First-principles data

Calculations on the aqueous oxidation of the Si-Si bond of SiHF-Si on an edge of a ten-atom cage cut from silicon and capped with H, as on a (100) face (a cluster model of silicon) by peracetic acid with HF (3 further explicit waters, etchant at 1 mol/L, its parts already together, multistep oxidation) with LC-ωPBE-D3(BJ)/SMD//B3LYP-D4 (remark: this method missed its lab check) yield a Gibbs energy barrier at 25 °C (largest rise from the reactants or any minimum reached first) of 89.4 kJ/mol and a log10 of the Eyring rate per bond in s⁻¹ (25 °C, 1 mol/L of preassociated etchant) of -2.9. With PBE0-D3(BJ)/SMD//B3LYP-D4, we obtain for the aqueous cleavage of the Si-O bond of Si(OH)3-OPO(OH)2 (a cluster model of phosphosilicate glass) by water (helped by H3PO4) (3 further explicit waters, etchant at 1 mol/L, associative path) (remark: this method missed its lab check) a Gibbs energy barrier at 25 °C (largest rise from the reactants or any minimum reached first) of 57.1 kJ/mol and a log10 of the Eyring rate per bond in s⁻¹ (25 °C, 1 mol/L of etchant) of 2.8. With LC-ωPBE-D3(BJ)/SMD//B3LYP-D4, we obtain for the NH₃-assisted Si(NH₂)₂(OH)-N(SiH₃)₂ + H2O reaction (aqueous Si–N cleavage, silicon nitride cluster model) (3 further explicit waters, etchant at 1 mol/L, associative path) (remark: this method missed its lab check; probably overstates the barrier, as another protonated group would leave first; ωB97M-V's Si-N barriers are far below those from measured etch rates) a Gibbs energy barrier at 25 °C (largest rise from the reactants or any minimum reached first, even off the path) of 96.5 kJ/mol and a log10 of the Eyring rate per bond in s⁻¹ (25 °C, 1 mol/L of etchant) of -4.1. With ωB97M-V/C-PCM//B3LYP-D4, we obtain for the HF-assisted H₂O₂ oxidation of the Si-Si bond of the Si model cluster SiH(SiH₃)(OH)-SiH₃ in aqueous solution (3 further explicit waters, etchant at 1 mol/L, its parts already together, one-step oxidation) (remark: this method missed its lab check) a Gibbs energy barrier at 25 °C (largest rise from the reactants or any minimum reached first) of 101.7 kJ/mol and a log10 of the Eyring rate per bond in s⁻¹ (25 °C, 1 mol/L of preassociated etchant) of -5.0. With ωB97M-V/SMD//B3LYP-D4, we obtain for the Si–Cl bond-breaking reaction of Si(SiH₃)₃–Cl, a cluster model for Si following halogen-based etching, with HF₂⁻(aq) (2 further explicit waters, etchant at 1 mol/L, associative path) (remark: this method missed its lab check; rough, as its top isn't a saddle) a Gibbs energy barrier at 25 °C (largest rise from the reactants or any minimum reached first) of 15.5 kJ/mol and a log10 of the Eyring rate per bond in s⁻¹ (25 °C, 1 mol/L of etchant) of 10.1. With r2SCAN-D4/SMD//B3LYP-D4, we obtain for the aqueous cleavage of the Si-Br bond of Si(SiH3)3-Br (a cluster model of silicon after a halogen's etch) by water (helped by F⁻) (3 further explicit waters, etchant at 1 mol/L, associative path) (remark: this method missed its lab check; rough, as its top isn't a saddle) a Gibbs energy barrier at 25 °C (largest rise from the reactants or any minimum reached first) of 26.4 kJ/mol and a log10 of the Eyring rate per bond in s⁻¹ (25 °C, 1 mol/L of etchant) of 8.2. With ωB97M-V/C-PCM//B3LYP-D4, we obtain for the aqueous cleavage of the Si-Si bond of Si(NH2)3-SiH3 (a cluster model of silicon-rich nitride) by F⁻ (3 further explicit waters, etchant at 1 mol/L, associative path) (remark: this method missed its lab check) a Gibbs energy barrier at 25 °C (largest rise from the reactants or any minimum reached first) of 62.0 kJ/mol and a log10 of the Eyring rate per bond in s⁻¹ (25 °C, 1 mol/L of etchant) of 1.9. With ωB97M-V/SMD//B3LYP-D4, we obtain for the aqueous cleavage of the Sn-O bond of Sn(CH3)(OH)2-OSn(OH)2CH3 (a cluster model of a tin-oxo resist) by HCl (3 further explicit waters, etchant at 1 mol/L, its parts already together, an alternative to the lowest path found, a path on which the metal first binds the new group) (remark: this method missed its lab check; the vibrations don't confirm a saddle; the metal has fewer neighbors than in many solids, so may react far more easily than its film; the metal may hold too few waters; ωB97M-V's barriers on metals are below measured ones; forms with a further bridge, which can be much lower, were left out) a Gibbs energy barrier at 25 °C (largest rise from the reactants or any minimum reached first) of 23.6 kJ/mol. Calculations on the aqueous cleavage of the Si-O bond of SiF-O at a bridgehead of the cage Si(OSiH2O)3SiH (a cluster model of SiO2) by HF with H3O⁺ (3 further explicit waters, etchant at 1 mol/L, its parts already together, associative path) with ωB97M-V/SMD//B3LYP-D4 (remark: this method missed its lab check) yield a Gibbs energy barrier at 25 °C (largest rise from the reactants or any minimum reached first) of 66.0 kJ/mol and a log10 of the Eyring rate per bond in s⁻¹ (25 °C, 1 mol/L of preassociated etchant) of 1.2. With LC-ωPBE-D3(BJ)/SMD//B3LYP-D4, we obtain for the aqueous oxidation of the Ge-Ge bond of Ge(OH)F2-GeH3 (a cluster model of germanium) by H2O2 (3 further explicit waters, etchant at 1 mol/L, multistep oxidation) (remark: this method missed its lab check; B3LYP-D4 and ωB97M-V disagree, so the saddle may be misplaced; a lower path may exist; ωB97M-V's barriers for Ge and SiGe are far above those from measured etch rates) a Gibbs energy barrier at 25 °C (largest rise from the reactants or any minimum reached first) of 144.2 kJ/mol and a log10 of the Eyring rate per bond in s⁻¹ (25 °C, 1 mol/L of etchant) of -12.5. With LC-ωPBE-D3(BJ)/SMD//B3LYP-D4, we obtain for the aqueous cleavage of the Si-O bond of SiF3-OSiH3 (a cluster model of SiO2) by H3PO4 (1 further explicit water, etchant at 1 mol/L, a second alternative to the lowest path found, associative path) (remark: this method missed its lab check) a Gibbs energy barrier at 25 °C (largest rise from the reactants or any minimum reached first) of 61.6 kJ/mol. Calculations on the aqueous cleavage of the Zr-O bond of Zr(OH)3-OZr(OH)3 (a cluster model of ZrO2) by water (2 further explicit waters, in pure water, hydrolysis) with PBE0-D3(BJ)/SMD//B3LYP-D4 (remark: this method missed its lab check; rough, as its top isn't a saddle; the metal has fewer neighbors than in many solids, so may react far more easily than its film; the metal may hold too few waters; ωB97M-V's barriers on metals are below measured ones; forms with a further bridge, which can be much lower, were left out) yield a Gibbs energy barrier at 25 °C (largest rise from the reactants or any minimum reached first) of 42.4 kJ/mol and a log10 of the Eyring rate per bond in s⁻¹ (25 °C, in pure water) of 5.4. With ωB97M-V/SMD//B3LYP-D4, we obtain for the aqueous cleavage of the Si-Si bond of SiH3-SiH3 (a cluster model of silicon) by OH⁻ (6 further explicit waters, etchant at 1 mol/L, associative path) (remark: this method missed its lab check) a Gibbs energy barrier at 25 °C (largest rise from the reactants or any minimum reached first) of 48.1 kJ/mol, a log10 of the Eyring rate per bond in s⁻¹ (25 °C, 1 mol/L of etchant) of 4.4 and a log10 of the second-order Eyring rate constant per bond in L mol⁻¹ s⁻¹ (25 °C, dilute limit) of 4.4. With r2SCAN-D4/SMD//B3LYP-D4, we obtain for the attack of the HO₂⁻ anion on the Si-N bond of the silicon nitride model cluster Si(NH₂)₂(OH)-NH₂ in aqueous solution, cleaving it with the O-O bond of the anion preserved (3 further explicit waters, etchant at 1 mol/L, an alternative to the lowest path found, associative path) (remark: this method missed its lab check; ωB97M-V's Si-N barriers are far below those from measured etch rates) a Gibbs energy barrier at 25 °C (largest rise from the reactants or any minimum reached first) of 39.2 kJ/mol. With ωB97M-V/SMD//B3LYP-D4, we obtain for Ga–O bond cleavage in the Ga silicate cluster model [Ga(OH)₃-OSi(OH)₃]⁻ by OH⁻ in aqueous solution (3 further explicit waters, etchant at 1 mol/L, hydrolysis) (remark: this method missed its lab check; continuum solvation is poor at so high a charge; the metal has fewer neighbors than in many solids, so may react far more easily than its film; the metal may hold too few waters; ωB97M-V's barriers on metals are below measured ones; forms with a further bridge, which can be much lower, were left out) a Gibbs energy barrier at 25 °C (largest rise from the reactants or any minimum reached first) of 29.3 kJ/mol and a log10 of the Eyring rate per bond in s⁻¹ (25 °C, 1 mol/L of etchant) of 7.7. Calculations on the oxidation of the Si-Si bond of SiHF-Si by H₂O₂ with F⁻ in water, on an edge of a ten-atom silicon cage capped with H as on a (100) face (cluster model) (3 further explicit waters, etchant at 1 mol/L, its parts already together, multistep oxidation) with ωB97M-V/C-PCM//B3LYP-D4 (remark: this method missed its lab check; B3LYP-D4 and ωB97M-V disagree, so the saddle may be misplaced) yield a Gibbs energy barrier at 25 °C (largest rise from the reactants or any minimum reached first, even off the path) of 63.2 kJ/mol and a log10 of the Eyring rate per bond in s⁻¹ (25 °C, 1 mol/L of preassociated etchant) of 1.7. With ωB97M-V/SMD//B3LYP-D4, we obtain for the wet-etch step in which aqueous HF₂⁻ and NH₄⁺ together break the Si-Ge bond of the SiGe model SiH(GeH₃)(OH)-GeH₃ (3 further explicit waters, etchant at 1 mol/L, its parts already together, associative path) (remark: this method missed its lab check; ωB97M-V's barriers for Ge and SiGe are far above those from measured etch rates) a Gibbs energy barrier at 25 °C (largest rise from the reactants or any minimum reached first) of 56.7 kJ/mol and a log10 of the Eyring rate per bond in s⁻¹ (25 °C, 1 mol/L of preassociated etchant) of 2.9. Calculations on the wet-etch step in which aqueous HF₂⁻ and NH₄⁺ together break the Ge-Si bond of the SiGe model Ge(OH)₃-SiH₃ (3 further explicit waters, etchant at 1 mol/L, its parts already together, associative path) with ωB97M-V/C-PCM//B3LYP-D4 (remark: this method missed its lab check; ωB97M-V's barriers for Ge and SiGe are far above those from measured etch rates) yield a Gibbs energy barrier at 25 °C (largest rise from the reactants or any minimum reached first) of 166.7 kJ/mol and a log10 of the Eyring rate per bond in s⁻¹ (25 °C, 1 mol/L of preassociated etchant) of -16.4. Calculations on neutral Al–N bond hydrolysis in Al(OH)₂(H₂O)–NHAl(OH)₂(H₂O) (AlN cluster model) in water (3 further explicit waters, in pure water, hydrolysis) with ωB97M-V/C-PCM//B3LYP-D4 (remark: this method missed its lab check; the metal has fewer neighbors than in many solids, so may react far more easily than its film; the metal may hold too few waters; ωB97M-V's barriers on metals are below measured ones; forms with a further bridge, which can be much lower, were left out) yield a Gibbs energy barrier at 25 °C (largest rise from the reactants or any minimum reached first) of 49.3 kJ/mol and a log10 of the Eyring rate per bond in s⁻¹ (25 °C, in pure water) of 4.1. With r2SCAN-D4/SMD//B3LYP-D4, we obtain for hydrolytic cleavage of the tin–oxygen bond of the SnO₂ model compound Sn(OH)₃-OSn(OH)₃ by H₃O⁺ in aqueous acid (4 further explicit waters, etchant at 1 mol/L, hydrolysis) (remark: this method missed its lab check; the metal has fewer neighbors than in many solids, so may react far more easily than its film; the metal may hold too few waters; ωB97M-V's barriers on metals are below measured ones; forms with a further bridge, which can be much lower, were left out) a Gibbs energy barrier at 25 °C (largest rise from the reactants or any minimum reached first) of 40.4 kJ/mol and a log10 of the Eyring rate per bond in s⁻¹ (25 °C, 1 mol/L of etchant) of 5.7. Calculations on rupture of the Si–O bond of SiF₃-OSiH₃ (a molecular model of SiO₂) by F⁻-assisted water attack in aqueous medium (3 further explicit waters, etchant at 1 mol/L, an alternative to the lowest path found, associative path) with LC-ωPBE-D3(BJ)/SMD//B3LYP-D4 (remark: this method missed its lab check; rough, as a constrained structure stands in for a saddle) yield a Gibbs energy barrier at 25 °C (largest rise from the reactants or any minimum reached first) of 44.4 kJ/mol. With ωB97M-V/SMD//B3LYP-D4, we obtain for the aqueous cleavage of the Si-Si bond of SiH2F-SiH3 (a cluster model of silicon) by OH⁻ (3 further explicit waters, etchant at 1 mol/L, associative path) (remark: this method missed its lab check; rough, as its top isn't a saddle) a Gibbs energy barrier at 25 °C (largest rise from the reactants or any minimum reached first) of 31.7 kJ/mol, a log10 of the Eyring rate per bond in s⁻¹ (25 °C, 1 mol/L of etchant) of 7.2 and a log10 of the second-order Eyring rate constant per bond in L mol⁻¹ s⁻¹ (25 °C, dilute limit) of 7.2. With LC-ωPBE-D3(BJ)/SMD//B3LYP-D4, we obtain for aqueous H₂O₂ oxidation, with NH₃ participating, of the Ge–Si bond in a cluster mimicking SiGe (GeH(SiH₃)₂-SiH₃) (3 further explicit waters, etchant at 1 mol/L, its parts already together, an alternative to the lowest path found, multistep oxidation) (remark: this method missed its lab check; ωB97M-V's barriers for Ge and SiGe are far above those from measured etch rates) a Gibbs energy barrier at 25 °C (largest rise from the reactants or any minimum reached first) of 117.6 kJ/mol. With PBE0-D3(BJ)/SMD//B3LYP-D4, we obtain for H₃PO₄ attack on a ZrF₃-OZr(OH)₃ cluster representing ZrO₂ with Zr–O bond rupture in aqueous medium (3 further explicit waters, etchant at 1 mol/L, a path on which the metal first binds the new group) (remark: this method missed its lab check; the metal has fewer neighbors than in many solids, so may react far more easily than its film; the metal may hold too few waters; ωB97M-V's barriers on metals are below measured ones; forms with a further bridge, which can be much lower, were left out) a Gibbs energy barrier at 25 °C (largest rise from the reactants or any minimum reached first) of 49.6 kJ/mol and a log10 of the Eyring rate per bond in s⁻¹ (25 °C, 1 mol/L of etchant) of 4.1.